First-principles data

HSE06 ΔSCF on r2SCAN geometries gives a Ga atom (neighbours O at 1.85, 1.86 and 1.87 Å; H at 1.57 Å; nearest metal Zn at 2.63 Å; 1.57 Å from the defect) at interstitial H (charge -1; as H on metal; nearest metals Ga at 1.6 Å, Ga at 2.0 Å, In at 2.6 Å, Zn at 3.5 Å and Zn at 3.5 Å) in a-InGaZnO<sub>4</sub> obtained at a quenching rate of 270 K ps⁻¹ (remark: not checked against measurements; a learned potential made the glass; usually not the lowest form at this charge; without the cell's charged background, about 0.2 eV higher per unit of positive charge) a Ga 2p binding energy relative to the average for gallium in the defect-free film of -0.30 eV. harmonic transition-state theory on r2SCAN+rVV10//rev-vdW-DF2 gives Si<sub>2</sub>H<sub>6</sub>* dissociation into SiH<sub>3</sub>SiH<sub>2</sub>* and H* on the Si-terminated (112) surface of tetragonal MoSi<sub>2</sub> with 12.1 preadsorbed O atoms per nm² (1.24 nm² cell) (remark: the same calculation in rev-vdW-DF2 missed its lab check on clean surfaces' barriers; the layer has a lower arrangement that the search missed; the surface itself rearranges; may include a further rebuilding of the surface) a log₁₀ of the reaction probability per gas-surface collision at 300 °C, without blocking by the layer of -7.6. PBEsol on rescaled r2SCAN geometries predicts that a N<sub>i</sub> center in Ru (elemental ruthenium) (P6<sub>3</sub>/mmc) (most stable site, N next to 6 Ru, N taken from N2 gas) (remark: the same calculation in r2SCAN missed its lab check on heats of solution) has an E<sub>sol</sub> (no ZPE) of 1.58 eV and a solution energy E<sub>sol</sub> with r²SCAN ZPE of 1.60 eV. r2SCAN+rVV10 with HSE06 band edges + a hydrogenic model with r2SCAN's band mass gives Ti on In's site in zinc-blende InAs (F-43m) (in the growth that favours it most, with chemical potentials relative to the elements of -1.46 eV for Ti and 0 eV for In) (remark: not checked against measurements) an E<sub>f</sub>(q = 0, E<sub>F</sub> = E<sub>VBM</sub>) of 1.43 eV.